Computed values

Crystal, Symmetry, Case, Theory, Remark, Conduction-band effective mass [m0], measured
antifluorite Rb₂Se, Fm-3m, -, PBEsol, -, 0.31, -
ordered CdS₀.₅Se₀.₅, P-4m2, "+2% [001] uniaxial strain, lateral dimensions fixed", AM05, -, 0.08, -
CaC₂, I4/mmm, -, SCAN, -, 0.45, -
ordered Sc₀.₅In₀.₅N, R-3m, -, PBEsol, -, 0.71, -
cubic BAs, F-43m, -, SCAN, -, 0.29, -
antifluorite Na₂O, -, -2% uniaxial strain parallel to [001], PBEsol, -, 0.32, -
sphalerite ZnTe, -, under biaxial strain of -0.5% in the (110) plane, PBEsol+D3(BJ), -, 0.09, unstrained ZnTe (F-43m): electron mass 0.12 m_e (weighted average over directions)
cristobalite-type BAsO4, I-4, -, mBJ, -, 1.00, -
ordered Rb₀.₂₅K₀.₇₅H, Pm-3m, -, PBEsol, -, 0.50, -
β-SiC, -, under biaxial strain of +4.5% in the (110) plane, PBE, -, 0.30, "unstrained SiC (3C, F-43m): electron mass 0.32 m_e (conductivity)"
KAs4O6Br, P6/mmm, -, r2SCAN, -, 0.39, -
In₂ScN₃, P-3m1, -, PBEsol, -, 0.16, -
Sr₂ZnN₂, I4/mmm, same cell size and shape as Ca₂ZnN₂, PBEsol, doubtful, 0.82, -
rock-salt CaSe, -, under biaxial strain of -2% in the (001) plane, AM05, doubtful, 0.36, -
B1 MgO, -, -, LAK, -, 0.37, -
Ruddlesden-Popper Sr₂TiO₄, I4/mmm, "ε_biax = -3% in the (001) plane, all other strains zero", WC, doubtful, 0.53, -